compound & case & functional & shortest distance from the molecule's H to an inhibitor's H [Å] & height of the precursor's Ru above the undisturbed layer's top heavy atom [Å] & net Bader charge of the adsorbed molecule [e] \\
\hline
bare (111) face of copper & (benzene)(1,3-cyclohexadiene)ruthenium adsorbed on a full inhibitor layer of butanethiol (bound by BuSH → C4H9S* + ½ H2; 6.1 per nm²), surface cell area 1.48 nm² & r2SCAN+rVV10 & 2.26 & 4.0 & 0.01 \\